Computed values

cubic AlAs (aluminum arsenide) (F-43m), in shear on (110) along [1-10], other stresses relaxed / r²SCAN / shortest Al-As distance (among the unstrained crystal's neighbours, at the highest stress) 2.49 Å / longest Al-As distance (among the unstrained crystal's neighbours, at the highest stress) 2.51 Å